cubic CdSe (110) covered by tetragonal NbAs (101) was studied in r2SCAN+rVV10 with HSE06 band edges (remark: this method failed a lab check: a barrier's change between two metals on one substrate), where its electron barrier equals -0.14 eV and its hole barrier equals 1.53 eV. P21/c Pt5Se4(001) on C2/m Gd3BiO3(100) was studied in r2SCAN+rVV10 with HSE06 band edges (remark: this method failed a lab check: a barrier's change between two metals on one substrate; 4f levels left out), where its electron barrier equals 1.03 eV and its hole barrier equals -0.41 eV. the tetragonal zirconia-type ZrO2 (001)–Pd (111) interface was studied in r2SCAN+rVV10 with HSE06 band edges, where its electron barrier equals 1.79 eV. C2/m TaAs2(20-1) on P-4m2 Ga2AsP(100) [zincblende (110)] was studied in r2SCAN+rVV10 with HSE06 band edges (remark: this method failed a lab check: a barrier's change between two metals on one substrate), where its electron barrier equals 0.91 eV and its hole barrier equals 0.85 eV. tetragonal AlInP2 (100) [zincblende (110)] covered by B2 TiRe (100) was studied in r2SCAN+rVV10 with HSE06 band edges (remark: this method failed a lab check: a barrier's change between two metals on one substrate), where its electron barrier equals 1.13 eV and its hole barrier equals 1.06 eV. Within r2SCAN with HSE06 band edges, CuAl2 on top of Si (001) (remark: this method failed its lab check) is found to have an electron barrier of 0.61 eV and a hole barrier of 0.51 eV. YGe on top of diamond (001) was studied in r2SCAN with HSE06 band edges (remark: this method failed its lab check), where its electron barrier equals 4.46 eV and its hole barrier equals 0.84 eV. TiS on top of Ge (110) was studied in r2SCAN with HSE06 band edges (remark: this method failed its lab check), where its electron barrier equals 0.47 eV and its hole barrier equals 0.19 eV. Within r2SCAN+rVV10 with HSE06 band edges, phase III KNO3 (11-20) covered by L12 CuAu3 (110) (remark: this method failed a lab check: a barrier's change between two metals on one substrate) is found to have an electron barrier of 0.90 eV and a hole barrier of 4.15 eV. GdSi on top of Si (001), with interfacial Se was studied in r2SCAN with HSE06 band edges (remark: this method failed its lab check; 4f levels left out), where its electron barrier equals 0.33 eV and its hole barrier equals 0.79 eV. Rh2Si on top of AlGaN2 (0001) was studied in r2SCAN with HSE06 band edges (remark: this method failed its lab check), where its electron barrier equals 2.13 eV and its hole barrier equals 2.05 eV. P63/mmc Ti2AlN(0001) on F-43m InAs(111)A was studied in r2SCAN+rVV10 with HSE06 band edges (remark: this method failed a lab check: a barrier's change between two metals on one substrate), where its electron barrier equals -0.02 eV and its hole barrier equals 0.31 eV.